Formula & Symmetry & Case & Theory & Result \\
\hline
Sc4Ni2In5 & P2/m & (100) facet, NSP calculation & DFT (r2SCAN) & surface energy γ 1.1 J/m2 \\
As2Te2Se & R-3m & - & r2SCAN+rVV10 & cell volume per atom 27 Å³/atom \\